Calculations on cubic Ac4Al3CrO12 (Im-3m) with r²SCAN yield a volume of 11.7 Å³/atom.
With r²SCAN, we obtain for hexagonal Ti3Ge2N2 (P63/mmc) a density of 5.98 g/cm³, an energy above competing phases of 114 meV/atom, a cohesive energy of 5.68 eV/atom and a states at Fermi level of 0.33 per eV per atom.
With r²SCAN, we obtain for BaSi2S5 (Fd-3m) a net moment of 0.00 μB/atom.
Calculations on tetragonal NaLiMg2Zn2Al2Te8 (P-4) with HSE yield a calculated band gap of 2.71 eV.
Calculations on Sb2AsS2 (C2/m) with HSE06+D3 yield a calculated band gap of 0.37 eV.
Calculations on rhombohedral CuNbWO6 (R3) with HSE yield an energy of formation of -2.03 eV/atom.
Calculations on SnGe25Si14 (P-4) with r²SCAN yield a volume of 22.0 Å³/atom.
With r²SCAN+rVV10, we obtain for monoclinic LaCuTe2 (P21/c) a density of 6.85 g/cm³, an energy above competing phases of 45 meV/atom and a cohesive energy of 4.53 eV/atom.
With r²SCAN, we obtain for trigonal Pm4O5Se (P-3m1) a density of 7.26 g/cm³ and an energy above competing phases of 16 meV/atom.
Calculations on orthorhombic PbSc2O4 (Pnma) with r²SCAN yield a density of 6.70 g/cm³, an energy above competing phases of 81 meV/atom and a cohesive energy of 6.21 eV/atom.
Calculations on La2AlP3 (Pnma) with HSE yield a calculated least direct gap of 0.22 eV, a calculated band gap with spin-orbit coupling of 0.22 eV, a density of 4.71 g/cm³ and an energy above competing phases of 47 meV/atom.
With DD-r²SCANH with spin-orbit coupling, we obtain for trigonal BiAlWO6 (P31c) an excess of the least direct gap over the band gap by DD-r2SCANH of 0.24 eV.